Calculated properties

| Compound | Symmetry | Case | Method | Remark | Result |
|---|---|---|---|---|---|
| BaMgSiO4 (barium magnesium orthosilicate) | P63 | hole-type charge carriers | r2SCAN with spin–orbit coupling | The holes are so heavy that they may hop rather than move in bands, which the calculation assumes | Seebeck coefficient at 900 K and a carrier concentration of 1e+18 cm⁻³ 882 μV K⁻¹; Seebeck coefficient at 900 K and a carrier concentration of 1e+19 cm⁻³ 684 μV K⁻¹; Seebeck coefficient at 900 K and a carrier concentration of 1e+20 cm⁻³ 486 μV K⁻¹; Seebeck coefficient at 900 K and a carrier concentration of 1e+21 cm⁻³ 288 μV K⁻¹ |
| 3R-tungsten disulfide | - | n-type conduction | HSE06 with spin–orbit coupling | - | Seebeck coefficient at 600 K and a carrier concentration of 1e+18 cm⁻³ -647 μV K⁻¹; Seebeck coefficient at 600 K and a carrier concentration of 1e+19 cm⁻³ -450 μV K⁻¹; Seebeck coefficient at 600 K and a carrier concentration of 1e+20 cm⁻³ -265 μV K⁻¹; Seebeck coefficient at 600 K and a carrier concentration of 1e+21 cm⁻³ -117 μV K⁻¹ |
| Ba3Ge5 | Cmcm | - | DFT-r2SCAN | - | superconducting transition temperature for μ* = 0.10 1.5 K; superconducting transition temperature for μ* = 0.16 0.40 K |
| OsTe2 (osmium ditelluride) | Pnnm | - | r2SCAN with spin–orbit coupling | The undoped crystal's own electrons and holes change the coefficient by 10 μV/K or more up to 10¹⁹ per cm³ at 900 K, and the second set's often at heavier doping and lower temperature too. Those values hang on the gap, and on giving electrons and holes the same relaxation time. r2SCAN usually makes a gap too narrow. HSE06 gives these bands a gap of 1.07 eV | electrical conductivity per relaxation time σ/τ of the undoped material at 600 K 0.0053 ×10¹⁸ per Ω m s; electrical conductivity per relaxation time σ/τ of the undoped material at 900 K 0.11 ×10¹⁸ per Ω m s |
| RbYTe2 | P63/mmc | n-type conduction | r2SCAN with spin–orbit coupling | - | Seebeck coefficient at 600 K and a carrier concentration of 1e+18 cm⁻³ -626 μV K⁻¹; Seebeck coefficient at 600 K and a carrier concentration of 1e+19 cm⁻³ -428 μV K⁻¹; Seebeck coefficient at 600 K and a carrier concentration of 1e+20 cm⁻³ -236 μV K⁻¹; Seebeck coefficient at 600 K and a carrier concentration of 1e+21 cm⁻³ -87 μV K⁻¹ |
| SrMg2N2 | P-3m1 | 300 K | DFT-r2SCAN | - | κ_L 11 W/(m K); lattice thermal conductivity without isotope scattering 11 W/(m K); polycrystalline lattice thermal conductivity (100 nm grain size) 6.5 W/(m K); lattice thermal diffusivity α_L 4.6 mm²/s; heat capacity at constant volume (C_v) 2.33 MJ/(m³ K); heat-capacity-weighted anharmonic linewidth (% of frequency) 1.6 |
| AlZrSbO6 | P42nm | n-type conduction | r2SCAN with spin–orbit coupling | - | Seebeck coefficient at 600 K and a carrier concentration of 1e+18 cm⁻³ -599 μV K⁻¹; Seebeck coefficient at 600 K and a carrier concentration of 1e+19 cm⁻³ -402 μV K⁻¹; Seebeck coefficient at 600 K and a carrier concentration of 1e+20 cm⁻³ -214 μV K⁻¹; Seebeck coefficient at 600 K and a carrier concentration of 1e+21 cm⁻³ -84 μV K⁻¹ |
| Sr2MgP2 | Cmc21 | at 300 K | r2SCAN+rVV10 | - | κ_L 3.6 W/(m K); lattice thermal conductivity without isotope scattering 3.7 W/(m K); polycrystalline lattice thermal conductivity (100 nm grain size) 2.3 W/(m K); lattice thermal diffusivity α_L 2.5 mm²/s; heat capacity at constant volume (C_v) 1.44 MJ/(m³ K); heat-capacity-weighted anharmonic linewidth (% of frequency) 1.5 |
| K2ZnTe2 | Ibam | - | r2SCAN+rVV10 and r2SCAN | - | average energy of the polar longitudinal-optic modes 20 meV |
| ordered Ga0.5Al0.5Sb | I-42d | - | r2SCAN and r2SCAN+rVV10 | signs depend on the cell's orientation | Pockels coefficient r63 -3.01 pm/V; Pockels coefficient r41 -2.99 pm/V |
| BiAlRuO6 | P42nm | at 300 K | DFT-r2SCAN | - | frequency at 50% cumulative lattice thermal conductivity 65 cm⁻¹; frequency at 90% cumulative lattice thermal conductivity 187 cm⁻¹ |
| Ba2ZnGe2OS6 | P-421m | n-type conduction | r2SCAN with spin–orbit coupling | - | maximum power factor per unit relaxation time (PF/τ) at 300 K 2.9 ×10¹⁰ W/(m K² s); maximum power factor per unit relaxation time (PF/τ) at 600 K 9.9 ×10¹⁰ W/(m K² s); maximum power factor per unit relaxation time (PF/τ) at 900 K 18 ×10¹⁰ W/(m K² s) |